Holes in Ca₂ZrTiO₆ in No. 14 was studied in HSE06 with spin–orbit coupling, where its Seebeck coefficient at 900 K and a carrier concentration of 1e+18 cm⁻³ equals 913 μV/K, its Seebeck coefficient at 900 K and a carrier concentration of 1e+19 cm⁻³ equals 715 μV/K, its Seebeck coefficient at 900 K and a carrier concentration of 1e+20 cm⁻³ equals 517 μV/K and its Seebeck coefficient at 900 K and a carrier concentration of 1e+21 cm⁻³ equals 323 μV/K. Electrons as charge carriers in GaAlSb₂ in No. 115 was studied in r2SCAN with spin–orbit coupling (remark: The undoped crystal's own electrons and holes change the coefficient by 10 μV/K or more up to 10¹⁸ per cm³ at 900 K, and the second set's often at heavier doping and lower temperature too. Those values hang on the gap, and on giving electrons and holes the same relaxation time. r2SCAN usually makes a gap too narrow. HSE06 gives these bands a gap of 0.86 eV), where its Seebeck coefficient at 900 K and a carrier concentration of 1e+18 cm⁻³ equals -305 μV/K, its Seebeck coefficient at 900 K and a carrier concentration of 1e+19 cm⁻³ equals -299 μV/K and its Seebeck coefficient at 900 K and a carrier concentration of 1e+20 cm⁻³ equals -159 μV/K. Electrons as charge carriers in CdBeS₂ in No. 115 was studied in r2SCAN with spin–orbit coupling, where its Seebeck coefficient at 900 K and a carrier concentration of 1e+18 cm⁻³ equals -465 μV/K, its Seebeck coefficient at 900 K and a carrier concentration of 1e+19 cm⁻³ equals -271 μV/K and its Seebeck coefficient at 900 K and a carrier concentration of 1e+20 cm⁻³ equals -109 μV/K. Electrons in kesterite Ag2ZnGeS4 in I-4 was studied in r2SCAN with spin–orbit coupling, where its Seebeck coefficient at 900 K and a carrier concentration of 1e+18 cm⁻³ equals -433 μV/K, its Seebeck coefficient at 900 K and a carrier concentration of 1e+19 cm⁻³ equals -242 μV/K and its Seebeck coefficient at 900 K and a carrier concentration of 1e+20 cm⁻³ equals -97 μV/K. Within HSE06 with spin–orbit coupling, electrons as charge carriers in PtP₂O₆ in No. 53 is found to have a Seebeck coefficient at 900 K and a carrier concentration of 1e+18 cm⁻³ of -794 μV/K, a Seebeck coefficient at 900 K and a carrier concentration of 1e+19 cm⁻³ of -596 μV/K, a Seebeck coefficient at 900 K and a carrier concentration of 1e+20 cm⁻³ of -397 μV/K and a Seebeck coefficient at 900 K and a carrier concentration of 1e+21 cm⁻³ of -198 μV/K. Within HSE06 with spin–orbit coupling, electrons as charge carriers in CaSnTeO₆ in No. 149 is found to have a Seebeck coefficient at 900 K and a carrier concentration of 1e+18 cm⁻³ of -528 μV/K, a Seebeck coefficient at 900 K and a carrier concentration of 1e+19 cm⁻³ of -332 μV/K and a Seebeck coefficient at 900 K and a carrier concentration of 1e+20 cm⁻³ of -151 μV/K. Electrons in Ca3MoO6 in C2/m was studied in HSE06 with spin–orbit coupling, where its Seebeck coefficient at 900 K and a carrier concentration of 1e+18 cm⁻³ equals -769 μV/K, its Seebeck coefficient at 900 K and a carrier concentration of 1e+19 cm⁻³ equals -571 μV/K, its Seebeck coefficient at 900 K and a carrier concentration of 1e+20 cm⁻³ equals -374 μV/K and its Seebeck coefficient at 900 K and a carrier concentration of 1e+21 cm⁻³ equals -188 μV/K. Electrons in Ag2MgP2S6 in C2/c was studied in r2SCAN with spin–orbit coupling, where its Seebeck coefficient at 900 K and a carrier concentration of 1e+18 cm⁻³ equals -623 μV/K, its Seebeck coefficient at 900 K and a carrier concentration of 1e+19 cm⁻³ equals -426 μV/K, its Seebeck coefficient at 900 K and a carrier concentration of 1e+20 cm⁻³ equals -234 μV/K and its Seebeck coefficient at 900 K and a carrier concentration of 1e+21 cm⁻³ equals -87 μV/K. Within r2SCAN with spin–orbit coupling, holes in HgCd₂Se₂S in No. 36 (remark: The undoped crystal's own electrons and holes change the coefficient by 10 μV/K or more up to 10¹⁸ per cm³ at 600 K and up to 10¹⁹ at 900 K, and the second set's often at heavier doping and lower temperature too. Those values, of which some even have their sign reversed, hang on the gap, and on giving electrons and holes the same relaxation time. r2SCAN usually makes a gap too narrow. HSE06 gives these bands a gap of 1.11 eV) is found to have a Seebeck coefficient at 900 K and a carrier concentration of 1e+18 cm⁻³ of -2 μV/K, a Seebeck coefficient at 900 K and a carrier concentration of 1e+19 cm⁻³ of 474 μV/K, a Seebeck coefficient at 900 K and a carrier concentration of 1e+20 cm⁻³ of 303 μV/K and a Seebeck coefficient at 900 K and a carrier concentration of 1e+21 cm⁻³ of 140 μV/K. Within r2SCAN with spin–orbit coupling, holes in Cu₂HgSiTe₂Se₂ in No. 5 (remark: The undoped crystal's own electrons and holes change the coefficient by 10 μV/K or more up to 10¹⁹ per cm³ at 600 K and up to 10²⁰ at 900 K, and the second set's often at heavier doping and lower temperature too. Those values, of which some even have their sign reversed, hang on the gap, and on giving electrons and holes the same relaxation time. r2SCAN usually makes a gap too narrow. HSE06 gives these bands a gap of 0.76 eV) is found to have a Seebeck coefficient at 900 K and a carrier concentration of 1e+18 cm⁻³ of -119 μV/K, a Seebeck coefficient at 900 K and a carrier concentration of 1e+19 cm⁻³ of 28 μV/K, a Seebeck coefficient at 900 K and a carrier concentration of 1e+20 cm⁻³ of 240 μV/K and a Seebeck coefficient at 900 K and a carrier concentration of 1e+21 cm⁻³ of 132 μV/K. Electrons in YCuSeS in P3m1 was studied in r2SCAN with spin–orbit coupling, where its Seebeck coefficient at 900 K and a carrier concentration of 1e+18 cm⁻³ equals -789 μV/K, its Seebeck coefficient at 900 K and a carrier concentration of 1e+19 cm⁻³ equals -593 μV/K, its Seebeck coefficient at 900 K and a carrier concentration of 1e+20 cm⁻³ equals -395 μV/K and its Seebeck coefficient at 900 K and a carrier concentration of 1e+21 cm⁻³ equals -199 μV/K. Electrons as charge carriers in CaSn₂O₅ in No. 63 was studied in HSE06 with spin–orbit coupling, where its Seebeck coefficient at 900 K and a carrier concentration of 1e+18 cm⁻³ equals -484 μV/K, its Seebeck coefficient at 900 K and a carrier concentration of 1e+19 cm⁻³ equals -289 μV/K and its Seebeck coefficient at 900 K and a carrier concentration of 1e+20 cm⁻³ equals -119 μV/K. Within r2SCAN with spin–orbit coupling, electrons as charge carriers in Cu₂WO₄ in No. 2 (remark: The undoped crystal's own electrons and holes change the coefficient by 10 μV/K or more up to 10¹⁸ per cm³ at 900 K, and the second set's often at heavier doping and lower temperature too. Those values hang on the gap, and on giving electrons and holes the same relaxation time. r2SCAN usually makes a gap too narrow. HSE06 gives these bands a gap of 2.29 eV) is found to have a Seebeck coefficient at 900 K and a carrier concentration of 1e+18 cm⁻³ of -637 μV/K, a Seebeck coefficient at 900 K and a carrier concentration of 1e+19 cm⁻³ of -595 μV/K, a Seebeck coefficient at 900 K and a carrier concentration of 1e+20 cm⁻³ of -400 μV/K and a Seebeck coefficient at 900 K and a carrier concentration of 1e+21 cm⁻³ of -200 μV/K. Holes in Ag₂AlF₅ in No. 71 was studied in HSE06 with spin–orbit coupling (remark: The holes are so heavy that they may hop rather than move in bands, which the calculation assumes), where its Seebeck coefficient at 900 K and a carrier concentration of 1e+18 cm⁻³ equals 896 μV/K, its Seebeck coefficient at 900 K and a carrier concentration of 1e+19 cm⁻³ equals 698 μV/K, its Seebeck coefficient at 900 K and a carrier concentration of 1e+20 cm⁻³ equals 500 μV/K and its Seebeck coefficient at 900 K and a carrier concentration of 1e+21 cm⁻³ equals 304 μV/K. Within r2SCAN with spin–orbit coupling, electrons as charge carriers in Tl₂PbCr₂O₈ in No. 166 is found to have a Seebeck coefficient at 900 K and a carrier concentration of 1e+18 cm⁻³ of -714 μV/K, a Seebeck coefficient at 900 K and a carrier concentration of 1e+19 cm⁻³ of -516 μV/K, a Seebeck coefficient at 900 K and a carrier concentration of 1e+20 cm⁻³ of -319 μV/K and a Seebeck coefficient at 900 K and a carrier concentration of 1e+21 cm⁻³ of -138 μV/K. Holes in SrGa2S4 in Cccm was studied in r2SCAN with spin–orbit coupling, where its Seebeck coefficient at 900 K and a carrier concentration of 1e+18 cm⁻³ equals 747 μV/K, its Seebeck coefficient at 900 K and a carrier concentration of 1e+19 cm⁻³ equals 549 μV/K, its Seebeck coefficient at 900 K and a carrier concentration of 1e+20 cm⁻³ equals 351 μV/K and its Seebeck coefficient at 900 K and a carrier concentration of 1e+21 cm⁻³ equals 157 μV/K. Electrons as charge carriers in LiLa₄AuO₈ in No. 65 was studied in r2SCAN with spin–orbit coupling, where its Seebeck coefficient at 900 K and a carrier concentration of 1e+18 cm⁻³ equals -696 μV/K, its Seebeck coefficient at 900 K and a carrier concentration of 1e+19 cm⁻³ equals -497 μV/K, its Seebeck coefficient at 900 K and a carrier concentration of 1e+20 cm⁻³ equals -299 μV/K and its Seebeck coefficient at 900 K and a carrier concentration of 1e+21 cm⁻³ equals -106 μV/K. Within r2SCAN with spin–orbit coupling, electrons as charge carriers in OsGe₂ in No. 12 (remark: The undoped crystal's own electrons and holes change the coefficient by 10 μV/K or more up to 10²⁰ per cm³ at 300 K, up to 10²⁰ at 600 K and up to 10²¹ at 900 K, and the second set's often at heavier doping and lower temperature too. Those values, of which some even have their sign reversed, hang on the overlap, and on giving electrons and holes the same relaxation time. HSE06 gives these bands a gap of 0.22 eV) is found to have a Seebeck coefficient at 900 K and a carrier concentration of 1e+18 cm⁻³ of 40 μV/K, a Seebeck coefficient at 900 K and a carrier concentration of 1e+19 cm⁻³ of 38 μV/K, a Seebeck coefficient at 900 K and a carrier concentration of 1e+20 cm⁻³ of 19 μV/K and a Seebeck coefficient at 900 K and a carrier concentration of 1e+21 cm⁻³ of -95 μV/K. Within r2SCAN with spin–orbit coupling, holes in Sr₄LaO(BO₃)₃ in No. 8 is found to have a Seebeck coefficient at 900 K and a carrier concentration of 1e+18 cm⁻³ of 807 μV/K, a Seebeck coefficient at 900 K and a carrier concentration of 1e+19 cm⁻³ of 609 μV/K, a Seebeck coefficient at 900 K and a carrier concentration of 1e+20 cm⁻³ of 411 μV/K and a Seebeck coefficient at 900 K and a carrier concentration of 1e+21 cm⁻³ of 212 μV/K. Holes in MoO₃ in No. 7 was studied in r2SCAN with spin–orbit coupling, where its Seebeck coefficient at 900 K and a carrier concentration of 1e+18 cm⁻³ equals 870 μV/K, its Seebeck coefficient at 900 K and a carrier concentration of 1e+19 cm⁻³ equals 672 μV/K, its Seebeck coefficient at 900 K and a carrier concentration of 1e+20 cm⁻³ equals 474 μV/K and its Seebeck coefficient at 900 K and a carrier concentration of 1e+21 cm⁻³ equals 276 μV/K. Within r2SCAN with spin–orbit coupling, holes in SrAgSF in No. 129 is found to have a Seebeck coefficient at 900 K and a carrier concentration of 1e+18 cm⁻³ of 748 μV/K, a Seebeck coefficient at 900 K and a carrier concentration of 1e+19 cm⁻³ of 550 μV/K, a Seebeck coefficient at 900 K and a carrier concentration of 1e+20 cm⁻³ of 351 μV/K and a Seebeck coefficient at 900 K and a carrier concentration of 1e+21 cm⁻³ of 155 μV/K. Holes in BaS₃ in No. 113 was studied in r2SCAN with spin–orbit coupling, where its Seebeck coefficient at 900 K and a carrier concentration of 1e+18 cm⁻³ equals 777 μV/K, its Seebeck coefficient at 900 K and a carrier concentration of 1e+19 cm⁻³ equals 578 μV/K, its Seebeck coefficient at 900 K and a carrier concentration of 1e+20 cm⁻³ equals 382 μV/K and its Seebeck coefficient at 900 K and a carrier concentration of 1e+21 cm⁻³ equals 196 μV/K. Holes in KBO₂ in No. 167 was studied in HSE06 with spin–orbit coupling, where its Seebeck coefficient at 900 K and a carrier concentration of 1e+18 cm⁻³ equals 782 μV/K, its Seebeck coefficient at 900 K and a carrier concentration of 1e+19 cm⁻³ equals 583 μV/K, its Seebeck coefficient at 900 K and a carrier concentration of 1e+20 cm⁻³ equals 385 μV/K and its Seebeck coefficient at 900 K and a carrier concentration of 1e+21 cm⁻³ equals 187 μV/K. Within r2SCAN with spin–orbit coupling, holes in Tl₂PtCl₆ in No. 225 is found to have a Seebeck coefficient at 900 K and a carrier concentration of 1e+18 cm⁻³ of 816 μV/K, a Seebeck coefficient at 900 K and a carrier concentration of 1e+19 cm⁻³ of 620 μV/K, a Seebeck coefficient at 900 K and a carrier concentration of 1e+20 cm⁻³ of 422 μV/K and a Seebeck coefficient at 900 K and a carrier concentration of 1e+21 cm⁻³ of 220 μV/K.